HSE06 + spin-orbit coupling run on monoclinic F6MgSn2 [P2_1/c], hole-type charge carriers finished: 600 K Seebeck coefficient when doped to 1e+18 carriers per cubic centimeter = 798 uV/K, 600 K Seebeck coefficient when doped to 1e+19 carriers per cubic centimeter = 600 uV/K, 600 K Seebeck coefficient when doped to 1e+20 carriers per cubic centimeter = 402 uV/K, 600 K Seebeck coefficient when doped to 1e+21 carriers per cubic centimeter = 204 uV/K
DFT-r2SCAN run on FeSi-type GaPd, Ga 2p XPS peak, reference: gallium, in space group 64 finished: core-electron binding energy (CEBE) measured from the Fermi level = 1116.37 eV, ΔBE = -0.03 eV, initial-state core-level shift = -0.24 eV, final-state screening contribution to the chemical shift = 0.21 eV
HSE06 + spin-orbit coupling run on orthorhombic Ca4N2S [Cmcm], electrons as charge carriers finished: peak thermoelectric power factor per relaxation time at 600 K for a thermopower magnitude of 100 μV/K or more = 6.1 ×10¹⁰ W/(m K² s), peak thermoelectric power factor per relaxation time at 900 K for a thermopower magnitude of 100 μV/K or more = 12 ×10¹⁰ W/(m K² s)
DFT-r2SCAN run on rhombohedral AlCdSbTe [R3m] (remark: signs depend on the cell's orientation) finished: second-order non-linear optical coefficient d33 = 86.7 pm/V, second-order non-linear optical coefficient d22 = -52.0 pm/V, second-order non-linear optical coefficient d31 = -40.5 pm/V